Simulation summary

restructured model of amorphous Si$_3$N$_4$ containing NH$_2$ and NH, one impact of a neutral 25 eV O atom, incidence along the surface normal, lateral distance 1.12 Å to the N atom 4.2 Å below the top and 0.41 Å to the Si atom 5.2 Å below the top, slab temperature 0 K / r²SCAN molecular dynamics (remark: one trajectory, not a mean; a learned potential made the glass) / maximum recoil energy E$_r$,max of H slab atoms 1.17 eV